Within GGA-PBEsol, tetragonal Li2CAs2 (I4/mmm) is found to have a calculated bandgap of 0.65 eV.
monoclinic HfZrS2Se2 (C2/m) was studied in r²SCAN+D3(BJ), where its V/N equals 24.0 A^3/atom.
Within r²SCAN, tetragonal SrCu2SiS4 (I-42m) is found to have a lattice constant a of 6.214 angstrom, a cell parameter along the c axis of 8.174 angstrom, a crystal density of 3.904 g/cm³ and an average nearest-neighbor distance of 2.293 angstrom. In the lab, SrCu2SiS4 (trigonal) shows a density of 3.825 g/cm³ (from X-ray cell).
Ni5PdGe3 (Amm2) was studied in GGA-PBEsol, where its V/N equals 12.2 A^3/atom.
Hf2Ru2SiGe3 (Amm2) was studied in PET-OMat-S (machine-learned potential), where its frequency of the lowest Γ-point optical mode (negative values denote imaginary frequencies) equals 58.93 cm^-1.
FePdAl2 (P4/mmm) was studied in r²SCAN, where its electronic density of states near the Fermi level (within about 0.2 eV) equals 0.223 states/eV per atom, its Fermi-surface average of vF equals 5.994 10⁵ m/s, its Hill-averaged shear modulus GH equals 108.5 GPa, its VRH-averaged elastic modulus E equals 272.2 GPa, its single-crystal elastic constant C11 equals 306.1 GPa and its single-crystal elastic constant C12 equals 131.2 GPa.
Within PET-OMat-S (machine-learned potential), TiAl3-type Pd3In (I4/mmm) (+1.2% shear strain between [100] and [001]) is found to have an elastic strain energy of 0.557 meV per atom and a shear stress τ of 0.890 GPa.
monoclinic Ag5Se2Cl (C2/m) (+2.4% biaxial strain in the (001) plane, other dimensions held) was studied in vdW-DF-C09, where its hole conductivity effective mass (directional harmonic mean) equals 0.750 m_0.
Within GFN1-xTB (tight binding), InGa3BP5 (R3m) (-1.5% biaxial strain in the (11-20) plane) is found to have a V/N of 20.6 A^3/atom.
trigonal RuAg3Co2 (P3m1) was studied in GGA-PBEsol, where its V/N equals 14.0 A^3/atom.
Within SevenNet-l3i5 (machine-learned potential), trigonal V2Fe (P-3m1) (remark: without LO-TO splitting) is found to have a highest Γ-point phonon frequency of 288 cm^-1.
Within HSE06+D3(BJ), monoclinic AsSeF (P2_1) is found to have a calculated bandgap of 2.47 eV.
Within HSE, rhombohedral KNaSr2Cl6 (R3) (+2.25% uniaxial strain along [11-20], other dimensions held) is found to have a me* of 0.44 m_0.
Within r²SCAN, tetragonal BaLaTi2N5 (P4/mmm) (on the lattice of BaLaTi2O5) is found to have a B0 of 190 GPa.
Within optB88-vdW, triclinic Sr2Se3 (P-1) is found to have a V/N of 30.5 A^3/atom.
Within rVV10, monoclinic C6H4BCl3N2S (C2/m) (remark: without LO-TO splitting) is found to have a highest Γ-point phonon frequency of 3158 cm^-1.